Simulation summary

With LDA, we obtain for the (1 0 0) facet of Fe-Co-Ni compound FeCoNi [Imm2, No. 44] (6.0 Å film) a surface energy of 3.00 J/m².
Calculations on the (11-20) facet of copper iron selenide (CuFeSe$_2$) [P3m1, No. 156] (5.9 Å film) with PBE yield a computed band gap of 0.00 eV.
With PBEsol, we obtain for the (10-11) facet of Cu-Al compound Cu$_2$Al$_3$ [R-3m, No. 166] (9.8 Å film) a work function of 4.14 eV.
Calculations on iron cobalt silicide (FeCo$_3$Si$_4$) [R3, No. 146] with PBEsol (remark: doubtful) yield a density of states within about 0.4 eV of the Fermi level of 0.550 states/eV per atom and a spin polarisation near the Fermi level of -24.90 %.
Calculations on the (001) surface of C54 TiGe2 [Fddd] (8.8 Å film) with PBE yield a density of states within about 0.2 eV of the Fermi level of 0.955 states/eV per atom.
Calculations on a (010) film of Ga2Se3 (about 12 Å thick, with Te for the outermost Se) with PBEsol yield an ionization potential of 5.25 eV.
Calculations on the (10-10) surface of B6N3As2P [P31m] (8.9 Å film) with PBEsol yield a computed smallest direct gap of 0.937 eV.
Calculations on ferroelectric NNaO$_2$ (0 1 0) (10.8 Å film) with BLYP (remark: doubtful: it includes the strain energy of another functional's geometry) yield a surface energy of 0.37 J/m².